Within scalar-relativistic r2SCAN, an isolated S⁰–Re⁰ atom pair (lowest electronic state found, the interaction energy over the bare nuclei's repulsion) (remark: not checked against measurements; lacks spin-orbit coupling, which matters here) is found to have a screening function at r = 1.6 Å of 0.000261, a screening function at r = 1.8 Å of -0.000243 and a screening function at r = 2 Å of -0.000492. Within scalar-relativistic r2SCAN, an isolated pair of neutral Na and Ba atoms (lowest electronic state found, the interaction energy over the bare nuclei's repulsion) (remark: not checked against measurements) is found to have a screening function at r = 0.2 Å of 0.241, a screening function at r = 0.25 Å of 0.186, a screening function at r = 0.3 Å of 0.148, a screening function at r = 0.35 Å of 0.120, a screening function at r = 0.4 Å of 0.0967 and a screening function at r = 0.45 Å of 0.0786. an isolated Fe⁰–Cs⁰ atom pair (lowest electronic state found, the interaction energy over the bare nuclei's repulsion) was studied in scalar-relativistic r2SCAN (remark: not checked against measurements), where its screening function at r = 0.7 Å equals 0.0227, its screening function at r = 0.8 Å equals 0.0160, its screening function at r = 0.9 Å equals 0.0110, its screening function at r = 1 Å equals 0.00754, its screening function at r = 1.1 Å equals 0.00525 and its screening function at r = 1.2 Å equals 0.00374. Within scalar-relativistic r2SCAN, an isolated pair of neutral Mg and Tc atoms (lowest electronic state found, the interaction energy over the bare nuclei's repulsion) (remark: not checked against measurements) is found to have a screening function at r = 0.5 Å of 0.0684, a screening function at r = 0.6 Å of 0.0456, a screening function at r = 0.7 Å of 0.0321 and a screening function at r = 0.8 Å of 0.0235.